First-principles data

r²SCAN predicts that Cu at the Σ3 (111)[1-10] symmetric tilt grain boundary of bcc Mo (substituted for the most compressed Mo atom, one solute atom per 0.69 nm² of grain boundary) (remark: this method missed its lab check) has a solute segregation energy, referenced to a substitutional site in bulk Mo (negative values favour segregation) of -1.09 eV.